{"formula": "XeF₂ on hydroxylated wurtzite ZnO (101̄0) with 3.0 on-top OH, 3.0 bridging OH and 3.0 co-adsorbed H₂O molecules per nm²", "case": "coverage 0.75 per nm², intact", "xc": "r2SCAN+rVV10", "remark": "at best metastable, as a reacted form is lower in r2SCAN+rVV10", "shortest nonbonded distance from adsorbate F to surface Zn [Å]": 2.87, "largest change in Xe-F bond length on adsorption [Å]": 0.031}
{"formula": "InGaZnO4", "sg": "P2/m", "case": "F on O's site next to interstitial F, with its cations ordered, in its lowest form at each charge", "xc": "DD-r2SCAN", "remark": "its two charges lie on unlike sites or axes; not checked against measurements", "transition level above valence band (+1/0) [eV]": 1.02, "pressure coefficient of the transition level's height above the valence band (+1/0) [meV/GPa]": -14, "pressure coefficient of the transition level's depth below the conduction band (+1/0) [meV/GPa]": 37}
{"formula": "cyclo[C(CF3)CHC(CF3)OSiHO] adsorbed on Rh(111)", "xc": "optB88-vdW//rev-vdW-DF2", "remark": "the same calculation in rev-vdW-DF2 missed its lab check", "formation energy (against HF(g), CH4(g), H2O(g), SiH4(g) and H2(g)) [eV]": 5.49}
{"formula": "neutral loss of CF₃ on electron ionization of gaseous Si(CF₃)F (products: SiF⁺ + CF₃ + 2 e⁻)", "xc": "ωB97M-V//ωB97X-D3(BJ)", "remark": "not checked against measurements", "thermochemical threshold energy at 0 K [eV]": 10.29}
{"formula": "trivalent silicon center (three Si-Si back bonds) plus added fluorine near the (001) Si/Al₂O₃ boundary", "case": "0.9 Å into the Si from interface 1, the upper (001) face of Si against Al2O3", "xc": "r²SCAN", "remark": "one site in one model; the site was built around H, so may be tight; a lower structure may be missing; the passivant also bonds to other atoms; not checked against measurements", "passivation reaction energy (negative if exothermic) exchanging atoms with F2 molecules (Fermi level at mid-gap of Si) [eV]": -4.55, "passivation reaction energy (negative if exothermic) from HF, releasing 1/2 H2 (Fermi level at mid-gap of Si) [eV]": -1.73}
{"formula": "C", "sg": "Fd3̄m, No. 227", "case": "Asᵢ center, charge +1, 2 unpaired electrons", "xc": "GGA-PBEsol", "remark": "from a small supercell, whose images affect the defect strongly", "distance from As to C (the 5th nearest C) [Å]": 1.98, "stretching force constant between As and C (the 5th nearest C) [eV/Å²]": 7.6}
{"formula": "Mo5/W(110)", "case": "lowest form found, unreacted with the surface", "xc": "GGA-PBEsol", "remark": "the same calculation in r2SCAN+rVV10 missed its lab check", "binding energy per atom against isolated adatoms (positive if bound) [eV]": 0.36, "energy to detach one atom as an isolated adatom [eV]": 0.36, "energy per atom relative to the bulk metal [eV]": 0.54, "binding energy per atom against free atoms (positive if bound) [eV]": 6.58, "energy to split into adsorbed clusters of 3 and 2 atoms [eV]": 0.85}
{"formula": "gas-phase reaction ZnH(nPr) → ZnH + nPr", "xc": "PBE0-D3(BJ)", "remark": "the same calculation in ωB97M-V missed its lab check", "bond dissociation enthalpy at 298 K [kJ/mol]": 271.5, "reaction entropy at 298 K and 1 bar [J/(mol K)]": 159}
{"formula": "Re2Al", "sg": "I4/mmm", "case": "jump of one host Re atom into a neighboring Re vacancy, 2.98 Å jump with fractional vector -1, 0, 0", "xc": "LAK + a wind-force scattering model", "remark": "the same calculation in r2SCAN missed its lab check; its sign is often wrong in transition metals", "electron-wind coefficient K, the wind's effective charge times the resistivity (negative if pushed along the electron flow) (current along the jump) [μΩ cm]": -126}
{"formula": "a 2-atom Mn cluster on Cu(111)", "case": "lowest form found, unreacted with the surface", "xc": "r2SCAN+rVV10", "remark": "this method missed its lab check", "binding energy per atom against isolated adatoms (positive if bound) [eV]": 0.01, "energy to detach one atom as an isolated adatom [eV]": 0.01, "binding energy per atom against free atoms (positive if bound) [eV]": 2.71}
{"formula": "GaP", "case": "C_P center", "xc": "DD-RSH-CAM", "distance from the C atom to its nearest neighbour, Ga (charge -1) [Å]": 2.04, "displacement of the C atom from the lattice site (charge -1) [Å]": 0.01}
{"formula": "gaseous CH2I2", "case": "name: diiodomethane", "xc": "binary-encounter-Bethe (BEB) theory on Hartree-Fock orbitals with an ωB97M-V threshold", "remark": "not checked against measurements", "total electron-impact ionization cross section at 70 eV [Å²]": 12.8, "total electron-impact ionization cross section at 100 eV [Å²]": 11.8, "total electron-impact ionization cross section at 200 eV [Å²]": 8.66, "total electron-impact ionization cross section at 500 eV [Å²]": 4.78, "total electron-impact ionization cross section at 1000 eV [Å²]": 2.82}
{"formula": "AlCu", "sg": "C2/m, No. 12", "case": "V_Cu center, cell with β = 125°", "xc": "r²SCAN", "remark": "not checked against measurements; the path runs obliquely to this direction", "migration volume (along c) [Å³]": 2.6, "Vineyard attempt frequency (along c) [THz]": 22, "magnitude of the saddle's imaginary frequency (along c) [THz]": 3.3}
{"formula": "elementary step cyclo[C(CH₂CH₃)CH₂CH₂CH₂CH₂CH]* → cyclo[C(CH₂CH₃)CH₂CH₂CH₂CHCH]* + H* on the Ru(101̄5) surface", "xc": "harmonic transition-state theory on optB88-vdW//rev-vdW-DF2", "remark": "the same calculation in rev-vdW-DF2 missed its lab check on barriers", "log10 of the forward rate constant in s⁻¹ (200 °C)": 13.0, "log10 of the forward rate constant in s⁻¹ (300 °C)": 13.1, "log10 of the forward rate constant in s⁻¹ (400 °C)": 13.1, "log10 of the backward rate constant in s⁻¹ (300 °C, per site at unit coverages)": 6.4, "log10 of the reaction probability per collision from the gas (300 °C)": 0.0}
{"formula": "AlRu", "sg": "Pm3̄m, No. 221", "case": "freestanding 1.05-nm-thick (110)-oriented thin film, 5 atomic layers, with 7.9 Cl atoms/nm² adsorbed in an ordered layer on the top face, 300 K, current along [1-10]", "xc": "r²SCAN", "remark": "not checked against measurements; magnetic here, unlike the bulk, perhaps spuriously; functionals differ widely on its moments; the adsorbed atoms are so close that they probably repel and overlap", "ballistic conductance per width (Fermi level shifted by -0.2 eV) [G₀/nm]": 12.2, "ballistic conductance per width (Fermi level shifted by -0.1 eV) [G₀/nm]": 11.2, "ballistic conductance per width (Fermi level shifted by +0.1 eV) [G₀/nm]": 8.62, "ballistic conductance per width (Fermi level shifted by +0.2 eV) [G₀/nm]": 7.02}
{"formula": "Ga₄Ca", "sg": "I4/mmm, No. 139", "case": "r2SCAN structure", "xc": "HSE06 + Boltzmann transport with a constant mean free path", "remark": "the same calculation in r2SCAN missed its lab check; so anisotropic that a polycrystal's value can lie far from the mean", "apparent carrier density from the size of the mean Hall coefficient at 295 K [×10²² cm⁻³]": 1.23, "Hall mobility at 295 K per nm of mean free path [cm²/(V s)]": 2.38}
{"formula": "V_O near the Si₄O₅N₂/Si(001) interface", "case": "1.9 Å into the amorphous Si4O5N2 from interface 1, total charge 0, reaction: Si-Si + H2 → Si-H + H-Si", "xc": "RPBE", "remark": "one path at one site in one model; not checked against measurements", "energy of the initial state relative to the neutral site alone and H2 in the gas [eV]": 0.74, "energy of the transition state relative to the neutral site alone and H2 in the gas [eV]": 2.46, "energy of the final state relative to the neutral site alone and H2 in the gas [eV]": 0.40}
{"formula": "an isolated pair of neutral V and Tc atoms", "case": "lowest electronic state found", "xc": "scalar-relativistic r2SCAN", "highest occupied orbital energy (0.6 Å apart) [eV]": -3.19, "highest occupied orbital energy (0.7 Å apart) [eV]": -3.78, "highest occupied orbital energy (0.8 Å apart) [eV]": -3.98, "highest occupied orbital energy (0.9 Å apart) [eV]": -3.86, "highest occupied orbital energy (1 Å apart) [eV]": -3.77, "highest occupied orbital energy (1.1 Å apart) [eV]": -3.73}
{"formula": "F on O's site in a stack of monoclinic HfO2(010) between TiN(001) electrodes", "case": "9.9 Å from the electrode's outer plane at interface 1, in the monoclinic HfO2, at a site bonded to 3 Hf, 9.4×10¹³ per cm²", "xc": "r²SCAN", "remark": "one site in one model; not checked against measurements", "formation energy at the electrode's Fermi level (against F2 molecules and O2 molecules) [eV]": 1.03}
{"formula": "the gas-phase dissociation SeMe(CF3)⁺ → Se(CF3) + CH3⁺", "xc": "ωB97M-V//ωB97X-D3(BJ)", "remark": "not checked against measurements", "dissociation energy at 0 K [eV]": 3.32}
{"formula": "low quartz (SiO₂)", "case": "Pdᵢ center", "xc": "DD-RSH-CAM", "distance from the Pd atom to its nearest neighbour, O (charge +2) [Å]": 2.11, "distance from the Pd atom to its nearest neighbour, O (charge +1) [Å]": 2.13, "distance from the Pd atom to its nearest neighbour, O (charge 0) [Å]": 2.34, "distance from the Pd atom to its nearest neighbour, Si (charge -1) [Å]": 2.23, "distance from the Pd atom to its nearest neighbour, Si (charge -2) [Å]": 2.24}
{"formula": "rutile SnO2", "sg": "P42/mnm", "case": "Zn on Sn's site, with the pure elements as reservoirs", "xc": "HSE", "remark": "not checked against measurements", "formation energy with Fermi level in mid gap [eV]": 4.97, "most stable charge with Fermi level in mid gap [e]": -2, "formation energy with Fermi level at valence band top (charge +1) [eV]": 4.59, "formation energy with Fermi level at valence band top (charge -1) [eV]": 6.74, "formation energy with Fermi level at valence band top (charge -2) [eV]": 7.83}
{"formula": "pristine amorphous Al₂O₃ surface", "case": "ligand transfer O* + SO2Cl2 → O-SO2Cl* + Cl*, which hands Cl to a top Al atom (originally bonded to 3 O), 1.11 nm² cell", "xc": "HSE06-D3(BJ)//r2SCAN+rVV10", "remark": "not checked against measurements; one patch of a glass that a learned potential made", "adsorption energy before reaction (negative if bound) [eV]": -1.05, "reaction energy (from the separated reactants to the product) [eV]": -2.93, "reaction energy (from the separated reactants to the product, at the best site found) [eV]": -3.00}
{"formula": "reaction 2 RuH2(PF3)4(g) + Si3H8(g) → Ru2Si3(s) + 8 PF3(g) + 6 H2(g)", "xc": "r2SCAN+rVV10//rev-vdW-DF2", "remark": "this method missed its lab check, putting depositions too far uphill", "electronic reaction energy [eV]": 2.51, "reaction free energy with each gas at 1 bar (200 °C) [eV]": -5.25, "reaction free energy with each gas at 1 bar (300 °C) [eV]": -6.71, "reaction free energy with each gas at 1 bar (400 °C) [eV]": -8.15}
{"formula": "Pb single atom on pristine 1T-phase ZrS₂ monolayer, free-standing", "xc": "HSE06+rVV10 on r2SCAN+rVV10 geometries", "remark": "the same calculation in r2SCAN+rVV10 missed its lab check; may not be converged", "binding energy (at its deepest site, against the free atom, positive if bound) [eV]": 2.24, "energy relative to the free atom (at the transition state for passing through) [eV]": 2.16}
{"formula": "parallel bilayer of BN midway between Ab Bc and Ab Ca stacking", "case": "sites lettered from the bottom, anions in capitals, in an applied vertical field D/ε0, positive upward, atoms held fixed", "xc": "rev-vdW-DF2", "remark": "not checked against measurements", "energy relative to Ab Bc stacking at 2 V/nm [meV per unit cell]": 4.98}
{"formula": "gas-phase reaction InMe3(PMe3) → InMe3 + PMe3", "xc": "r2SCAN-D4//PBE0-D3(BJ)", "remark": "this method missed its lab check", "bond dissociation enthalpy at 298 K [kJ/mol]": 71.1}
{"formula": "Y-doped wurtzite GaN with Y on 33.3% of cation sites", "case": "(0001) film at +3% biaxial strain, one quasi-random Ga32Y16N48 cell, lowest unconstrained path found for polarization reversal in 48 formula units", "xc": "HSE06 on r2SCAN+rVV10 geometries", "remark": "not checked against measurements", "switching barrier [meV per formula unit]": 44.1}
{"formula": "perovskite BaTiO₃:Hf (4 Hf_Ti per 8 f.u.)", "case": "one quasi-random cell, stress-free, space group Cc, pseudocubic axes a ≤ b ≤ c", "xc": "GGA-PBEsol", "remark": "not checked against measurements; the cell is polar, so this may be a frozen ferroelectric's response; includes local shifts around the defects", "ionic polarization from formal charges [μC/cm²]": 11.3}
{"formula": "the reaction SiClI3* → SiI3* + Cl* on Si-terminated tetragonal MoSi2(112)", "xc": "optB88-vdW//rev-vdW-DF2", "remark": "the same calculation in rev-vdW-DF2 missed its lab check; an adsorbate has partly split; the barrier may be far too high, as the path may not begin at the reactant's lowest pose; DFT didn't follow the whole path; an earlier saddle may be higher", "activation barrier from the adsorbed reactant [eV]": 0.81}
{"formula": "non-crystalline In–Ga–Zn oxide with [In]:[Ga]:[Zn] = 2:1:1", "case": "Zn atom (bonded to 4 O; 3.78 Å from the defect) at an O vacancy holding one H (charge +1; as H on metal; the missing O was bonded to 1 In, 1 Ga and 1 Zn; nearest metals Zn at 1.7 Å, In at 2.1 Å, Ga at 2.5 Å, Ga at 3.0 Å and Zn at 3.6 Å)", "xc": "r²SCAN", "remark": "not checked against measurements; a learned potential made the glass; includes a lasting rearrangement of the glass; without the cell's charged background, about 0.2 eV higher per unit of positive charge; with the core hole its sign may differ", "initial-state Zn 1s binding-energy shift (relative to its element's mean in the defect-free film) [eV]": -0.13, "initial-state Zn 1s binding-energy shift (relative to the same atom without the defect) [eV]": -0.21}
{"formula": "monoclinic ZrO2", "sg": "P21/c", "case": "In migration by the interstitial mechanism, path: the lowest for long-range travel within one plane, charge +3", "xc": "r²SCAN", "remark": "a rival form or path lies close; not checked against measurements", "migration volume (positive if pressure raises the barrier) [Å³]": 10.8, "slope of the migration barrier with tensile biaxial strain in the (001) plane [meV/%]": -54, "slope of the migration barrier with tensile strain under uniaxial stress along [100] [meV/%]": -56}